Calculated properties

Formula, Space group, System, Method, Remark, Result
C6H6IP, P21/m, -0.8% [010] uniaxial strain, r2SCAN+D3(BJ), -, mean atomic volume 13 A^3/atom
CdHgZn3Te5, R3m, -, MACE-MPA-0 (machine-learned potential), -, mean atomic volume 33 A^3/atom
C3H9ClGe, P21/m, at 4 GPa, HISS+SOC, -, CBM effective mass 1.16 m0
RuFeCoGa, F-43m, -, RPA@PBEsol, doubtful: it includes the strain energy of another functional's geometry, heat of formation -0.2 eV atom⁻¹
Sr2RhZn, P21/m, -, SevenNet-l3i5 (machine-learned potential), -, mean atomic volume 29 A^3/atom
Zr4PdSi4, C2/m, -, HSE06, -, theoretical bandgap 0.0 eV
InGaAl3Sb5, R3m, "R3m ordered phase, 29% dissimilar pairs", r²SCAN, -, mean atomic volume 31 A^3/atom
Ni3Ti-type TiPt3, -, applied [0001]–[11-20] shear of +1.12%, GGA-PBEsol, -, theoretical bandgap 0.0 eV
Fe3SiTe2, P63/mmc, -, r2SCAN+rVV10, -, theoretical bandgap 0.0 eV
cesium metaarsenite (CsAsO2), P3121, -, LDA, without LO-TO splitting, highest phonon wavenumber at q = 0 (without LO–TO splitting) 745 cm^-1
MgYAu2, Amm2, -, PET-OMAD-S (machine-learned potential), -, lowest optical phonon frequency at Γ (imaginary shown as negative) 62.07 cm^-1
ordered MoSe0.25Te1.75, P3m1, "(0001) biaxial strain, ε = -1.2%", r2SCAN+rVV10, -, total energy per atom referenced to zero strain 3.932 meV per atom; avg. in-plane stress (+ = tension) -2.017 GPa
La2CdPtO6, R-3, -1.2% [1-100] uniaxial strain, GGA-PBEsol, -, total energy per atom referenced to zero strain 0.655 meV per atom; uniaxial stress (tension positive) -1.157 GPa
WRe2S2Se4, Cm, -, HSE06+D3(BJ), -, theoretical bandgap 0.7 eV
HfFeRhIn, F-43m, -, AM05, -, density of states within about 0.2 eV of the Fermi energy 0.239 states/eV per atom; ⟨v_F⟩ 2.774 10⁵ m/s
sulfur (S), C2221, -, rev-vdW-DF2, -, CBM effective mass 0.66 m0